{"formula": "single Bi atom adsorbed at an A-type, square-microfaceted step of Au(111)", "xc": "transition-state theory on RPBE with r²SCAN+rVV10's prefactor", "remark": "the same calculation in r2SCAN+rVV10 missed its lab check on barriers", "rate per path of descending the step by a hop (25 °C) [s⁻¹]": 130000, "rate per path of descending the step by a hop (100 °C) [s⁻¹]": 3.4e+06, "rate per path of descending the step by a hop (250 °C) [s⁻¹]": 1.4e+08, "rate per path of descending the step by a hop (400 °C) [s⁻¹]": 1.1e+09}
{"formula": "single Hf atom adsorbed at the B step edge (triangular microfacet) of Ti(0001)", "xc": "transition-state theory on RPBE with PBEsol's prefactor", "remark": "the same calculation in r2SCAN+rVV10 missed its lab check on barriers; the adatom is metastable, as it's lower once it enters or rearranges the surface", "rate per path of descending the step by a hop (25 °C) [s⁻¹]": 1.5e-15, "rate per path of descending the step by a hop (100 °C) [s⁻¹]": 3.9e-10, "rate per path of descending the step by a hop (250 °C) [s⁻¹]": 0.00055, "rate per path of descending the step by a hop (400 °C) [s⁻¹]": 1.4}
{"formula": "In adatom at a close-packed Cu(100) step", "xc": "transition-state theory on r²SCAN+rVV10", "remark": "this method missed its lab check on barriers", "rate per path of descending the step by a hop (25 °C) [s⁻¹]": 92000, "rate per path of descending the step by a hop (100 °C) [s⁻¹]": 2.7e+06, "rate per path of descending the step by a hop (250 °C) [s⁻¹]": 1.3e+08, "rate per path of descending the step by a hop (400 °C) [s⁻¹]": 1.1e+09}
{"formula": "Al/Al(111), single adatom at an A-type step with alternating Al and Sb edge atoms", "xc": "transition-state theory on RPBE with r²SCAN+rVV10's prefactor", "remark": "the same calculation in r2SCAN+rVV10 missed its lab check on barriers; the adatom is metastable, as it's lower once it enters or rearranges the surface; the added element's arrangement is assumed", "rate per path of descending the step by a hop (25 °C) [s⁻¹]": 710000, "rate per path of descending the step by a hop (100 °C) [s⁻¹]": 1.5e+07, "rate per path of descending the step by a hop (250 °C) [s⁻¹]": 5.1e+08, "rate per path of descending the step by a hop (400 °C) [s⁻¹]": 3.5e+09}
{"formula": "a single Hf adatom at a B step (with a triangular microfacet) of Rh(111)", "xc": "transition-state theory on RPBE with PBEsol's prefactor", "remark": "the same calculation in r2SCAN+rVV10 missed its lab check on barriers", "rate per path of descending the step by a hop (25 °C) [s⁻¹]": 1.4e-05, "rate per path of descending the step by a hop (100 °C) [s⁻¹]": 0.038, "rate per path of descending the step by a hop (250 °C) [s⁻¹]": 310, "rate per path of descending the step by a hop (400 °C) [s⁻¹]": 47000}
{"formula": "lone Mg adatom at an A-type step edge on the Mg(0001) surface", "xc": "transition-state theory on r²SCAN+rVV10", "remark": "this method missed its lab check on barriers; only a scale, as the barrier is under 3 kT", "rate per path of descending the step by a hop (400 °C) [s⁻¹]": 2.6e+11}
{"formula": "Zn adatom at a close-packed V(110) step", "xc": "transition-state theory on r²SCAN+rVV10 with PBEsol's prefactor", "remark": "this method missed its lab check on barriers; the program warned about an electronic state", "rate per path of descending the step by a hop (25 °C) [s⁻¹]": 0.72, "rate per path of descending the step by a hop (100 °C) [s⁻¹]": 230, "rate per path of descending the step by a hop (250 °C) [s⁻¹]": 170000, "rate per path of descending the step by a hop (400 °C) [s⁻¹]": 6.6e+06}
{"formula": "Mg adatom at a close-packed Pt(100) step", "xc": "transition-state theory on r²SCAN+rVV10", "remark": "this method missed its lab check on barriers; the program warned about an electronic state", "rate per path of descending the step by a hop (25 °C) [s⁻¹]": 0.00099, "rate per path of descending the step by a hop (100 °C) [s⁻¹]": 1.5, "rate per path of descending the step by a hop (250 °C) [s⁻¹]": 5900, "rate per path of descending the step by a hop (400 °C) [s⁻¹]": 590000}
{"formula": "a single Pd adatom at a close-packed step of fcc Co(100)", "xc": "transition-state theory on RPBE", "remark": "the same calculation in r2SCAN+rVV10 missed its lab check on barriers", "rate per path of descending the step by a hop (25 °C) [s⁻¹]": 0.0064, "rate per path of descending the step by a hop (100 °C) [s⁻¹]": 5.4, "rate per path of descending the step by a hop (250 °C) [s⁻¹]": 12000, "rate per path of descending the step by a hop (400 °C) [s⁻¹]": 830000}
{"formula": "Nb adatom at a close-packed Ni(100) step", "xc": "transition-state theory on RPBE", "remark": "the same calculation in r2SCAN+rVV10 missed its lab check on barriers; the adatom is metastable, as it's lower once it enters or rearranges the surface", "rate per path of descending the step by a hop (25 °C) [s⁻¹]": 2e-16, "rate per path of descending the step by a hop (100 °C) [s⁻¹]": 9.4e-11, "rate per path of descending the step by a hop (250 °C) [s⁻¹]": 0.00028, "rate per path of descending the step by a hop (400 °C) [s⁻¹]": 1.1}
{"formula": "Zn adatom at a close-packed Mo(110) step", "xc": "transition-state theory on r²SCAN+rVV10", "remark": "this method missed its lab check on barriers; the slab's magnetism may be an artefact", "rate per path of descending the step by a hop (25 °C) [s⁻¹]": 6400, "rate per path of descending the step by a hop (100 °C) [s⁻¹]": 340000, "rate per path of descending the step by a hop (250 °C) [s⁻¹]": 3.3e+07, "rate per path of descending the step by a hop (400 °C) [s⁻¹]": 4.1e+08}
{"formula": "Co adatom at a close-packed Pd(100) step", "xc": "transition-state theory on PBEsol", "remark": "the same calculation in r2SCAN+rVV10 missed its lab check on barriers", "rate per path of descending the step by a hop (25 °C) [s⁻¹]": 2e-09, "rate per path of descending the step by a hop (100 °C) [s⁻¹]": 3.8e-05, "rate per path of descending the step by a hop (250 °C) [s⁻¹]": 2.9, "rate per path of descending the step by a hop (400 °C) [s⁻¹]": 1500}
{"formula": "single Au atom adsorbed at an A-type, square-microfaceted step of Ag(111)", "xc": "transition-state theory on r²SCAN+rVV10", "remark": "this method missed its lab check on barriers", "rate per path of descending the step by a hop (25 °C) [s⁻¹]": 73000, "rate per path of descending the step by a hop (100 °C) [s⁻¹]": 2.1e+06, "rate per path of descending the step by a hop (250 °C) [s⁻¹]": 9.2e+07, "rate per path of descending the step by a hop (400 °C) [s⁻¹]": 7.6e+08}
{"formula": "a single Cu adatom at an A step (with a square microfacet) of Hf(0001)", "xc": "transition-state theory on PBEsol", "remark": "the same calculation in r2SCAN+rVV10 missed its lab check on barriers", "rate per path of descending the step by a hop (25 °C) [s⁻¹]": 1.8, "rate per path of descending the step by a hop (100 °C) [s⁻¹]": 480, "rate per path of descending the step by a hop (250 °C) [s⁻¹]": 290000, "rate per path of descending the step by a hop (400 °C) [s⁻¹]": 9.9e+06}
{"formula": "single Ir atom adsorbed at an A-type, square-microfaceted step of Os(0001)", "xc": "transition-state theory on RPBE with r²SCAN+rVV10's prefactor", "remark": "the same calculation in r2SCAN+rVV10 missed its lab check on barriers", "rate per path of descending the step by a hop (25 °C) [s⁻¹]": 110, "rate per path of descending the step by a hop (100 °C) [s⁻¹]": 13000, "rate per path of descending the step by a hop (250 °C) [s⁻¹]": 3.1e+06, "rate per path of descending the step by a hop (400 °C) [s⁻¹]": 6.4e+07}
{"formula": "lone Zn adatom at an A-type step edge on the Zn(0001) surface", "xc": "transition-state theory on r²SCAN+rVV10", "remark": "this method missed its lab check on barriers; the prefactor is assumed, and may be tenfold off", "rate per path of descending the step by a hop (25 °C) [s⁻¹]": 1.7e+10, "rate per path of descending the step by a hop (100 °C) [s⁻¹]": 3.6e+10}